Simulation summary

[PBEsol ΔSCF on r2SCAN+rVV10 geometries] amorphous InGaZnO4 with 6.9 OH per nm², surface O atom (bonded to Zn and 2 Ga, and to Ta of the adsorbate; 0.6 Å below the adsorbate-free surface's top heavy atom) beside the adsorbed product of the step O-H* + O-Ta(NtBu)(NEt2)2* → (O)2Ta(NtBu)(NEt2)* + HNEt2 (earlier: Ta(NtBu)(NEt2)3 binds at O-H and loses NEt2 as HNEt2), coverage 0.86 per nm² (remark: its lab check passed, but had no case like this; one small patch, and a learned potential made the glass; the surface is metastable, as it has a lower form; the product may have lower forms): binding energy Eb of the oxygen 1s level with respect to the vacuum level of the surface without adsorbates (calibrated to one measured line) = 535.16 eV, O 1s binding energy shift relative to the substrate peak = 0.51 eV
[transition-state theory on RPBE//r2SCAN+rVV10] clean GaSb(110), reaction Al(CH3)3(g) → Al(CH3)2* + CH3* (dissociative adsorption; Al(CH3)2 goes to the Sb atom and CH3 to the Ga atom) at two bonded surface atoms (bare Ga and bare Sb), 1.58 nm² cell (remark: r2SCAN+rVV10 missed its lab check on barriers): log rate (base 10, s⁻¹ per free site) with the gas at 1 Torr as the initial state, at 400 °C = -3.3, log rate (base 10, s⁻¹ per free site) with the gas at 1 Torr as the initial state, at 550 °C = -2.7, log rate (base 10, s⁻¹ per free site) with the gas at 1 Torr as the initial state, at 700 °C = -2.3
[HISS] AlN, (Mg_Al + H_i) complex, net spin 0 μB at charge 0 and 1 μB at charge -1, in a metastable form at charge -1 (remark: one charge is never the lowest (negative U); one vibration describes it poorly; such barriers missed their lab check, and real ones can be far lower): classical barrier for electron capture at charge state 0 (configuration-coordinate diagram) = 0.41 eV, classical h⁺ capture barrier (CCD curve crossing, q_initial = -1) = 0.55 eV
[ωB97M-V/SMD//B3LYP-D4] aqueous-phase reaction of SiH3-OH with water that breaks the Si–O bond, 3 further explicit waters, in pure water, associative path (remark: this method missed its lab check): gas-phase electronic contribution to the activation free energy at 25 °C = 75.6 kJ/mol, continuum solvation term of the activation Gibbs energy ΔG‡ at 25 °C = -26.9 kJ/mol, ZPE contribution to ΔG‡ at 25 °C = 5.6 kJ/mol, thermal enthalpy contribution to the Gibbs free energy of activation at 25 °C = -3.9 kJ/mol, entropic contribution (−TΔS‡) to the Gibbs free energy of activation at 25 °C = 44.2 kJ/mol